According to DFT-HSE06, the MgCd2Se3 (110) surface (space group #12) (thickness t = 11.2 Å) has a valence band maximum below the vacuum level of 5.41 eV. At the AM05 level, the (101) surface of BaMg2Bi2 (space group I4/mmm) (8.8 Å film) shows a valence band maximum below the vacuum level of 3.98 eV. At the DFT-PBEsol level, the MgHg2SSe2 (100) surface (space group #36) (thickness t = 12.7 Å) shows a valence band maximum below the vacuum level of 5.88 eV. At the DFT-r2SCAN level, the (111) surface of Tl2PtCl6 (space group Fm-3m) (22.4 Å film) shows a valence band maximum below the vacuum level of 7.05 eV. At the HISS level, a germanium-for-gallium substitution in a sheet of HgGaTeI (1/9 substitution) (remark: doubtful) shows a valence band maximum below the vacuum level of 4.57 eV. At the DFT-r2SCAN level, the ordered Mg0.5Cd0.5Se0.75Te0.25 (11-20) surface (space group #160) (thickness t = 10.8 Å) shows a valence band maximum below the vacuum level of 5.69 eV. At the HISS level, the ordered In0.6Ga0.4As0.4Sb0.6 (11-20) surface (space group #160) (thickness t = 8.8 Å) shows a valence band maximum below the vacuum level of 5.26 eV. According to DFT-HSE06, the (100) face of europium hydride bromide (EuHBr) (space group #129) (thickness t = 4.1 Å) has a valence band maximum below the vacuum level of 4.64 eV. According to DFT-HSE06, the ordered Ga0.8Al0.2Sb (100) surface (space group #82) (thickness t = 9.7 Å) has a valence band maximum below the vacuum level of 5.10 eV. At the TM level, the (110) surface of Fr2TlRhF6 (space group Fm-3m) (13.1 Å film) shows a valence band maximum below the vacuum level of 4.56 eV. At the DFT-PBEsol level, the FrKI2 (11-20) surface (space group #166) (thickness t = 13.0 Å) shows a valence band maximum below the vacuum level of 5.19 eV. At the DFT-HSE06 level, the (110) face of lead hexafluorozirconate (PbZrF6) (space group #67) (thickness t = 6.2 Å) shows a valence band maximum below the vacuum level of 9.23 eV. At the BEEF-vdW level, the CoVO4 (100) surface (space group #12) (thickness t = 5.5 Å) shows a valence band maximum below the vacuum level of 7.50 eV. At the DFT-HSE06 level, the BaO6Br2 (110) surface (space group #15) (thickness t = 12.3 Å) shows a valence band maximum below the vacuum level of 7.71 eV. At the DFT-PBEsol level, the Cd6SSe4Te (100) surface (space group #5) (thickness t = 19.4 Å) shows a valence band maximum below the vacuum level of 5.62 eV. According to DFT-HSE06, the (100) surface of YCuS2 (space group Pnma) (13.3 Å film) has a valence band maximum below the vacuum level of 6.24 eV. At the mTASK level, a nanosheet of diindium pentatelluride (In2Te5) (space group #12) (thickness of 3 layers) shows a valence band maximum below the vacuum level of 5.01 eV. According to DFT-r2SCAN, the Ra2GeO4 (001) surface (space group #139) (thickness t = 20.0 Å) has a valence band maximum below the vacuum level of 2.81 eV. According to HISS, the RbLi2F3 (100) surface (space group #139) (thickness t = 3.9 Å) has a valence band maximum below the vacuum level of 9.19 eV. According to rev-vdW-DF2, the GeSi2 (100) surface (space group #11) (d_slab = 11.0 Å, hydrogen termination) has a valence band maximum below the vacuum level of 5.00 eV. At the optB88-vdW level, a nanosheet of ordered W0.5Mo0.5S2 (space group #35) (thickness of 4 layers) shows a valence band maximum below the vacuum level of 5.45 eV. At the DFT-PBEsol level, the Sc2Ge2Se5 (010) surface (space group #8) (thickness t = 8.2 Å) shows a valence band maximum below the vacuum level of 4.99 eV. According to DFT (LDA), a sheet of NiO2 (space group P63mc) (2 layers) has a valence band maximum below the vacuum level of 8.22 eV. According to mBEEF, a sheet of HfSn2Se6 (space group R-3) (2 layers) has a valence band maximum below the vacuum level of 6.65 eV. According to HSE06+D3, a nanosheet of hafnium tungstate (HfW2O8) (space group #164) (thickness of 3 layers) has a valence band maximum below the vacuum level of 10.20 eV. At the N12 level, the (010) surface of Cu2CdIn2Se5 (space group Cm) (6.2 Å film) shows a valence band maximum below the vacuum level of 4.38 eV. At the DFT (LDA) level, the ordered PbSnS1.5Se0.5 (110) surface (space group #99) (thickness t = 14.7 Å) shows a valence band maximum below the vacuum level of 4.45 eV. According to PBEsol+D3(BJ), the ordered AlP0.25As0.5Sb0.25 (100) surface (space group #121) (thickness t = 14.4 Å) has a valence band maximum below the vacuum level of 5.05 eV. According to N12, the (100) surface of BeHg3S4 (space group I-42m) (8.4 Å film) has a valence band maximum below the vacuum level of 6.04 eV. At the HSE12 level, the ordered Cs0.5K0.5ZnAs (11-20) surface (space group #164) (thickness t = 4.2 Å) shows a valence band maximum below the vacuum level of 3.41 eV. According to vdW-DF2, a neutral missing sulfur atom (next to 1 S) in a sheet of AsS2 (calculated in a cell of 30 atoms) has a valence band maximum below the vacuum level of 5.77 eV. According to mBEEF, the (110) surface of MgHN (space group Ama2) (8.8 Å film) has a valence band maximum below the vacuum level of 4.95 eV.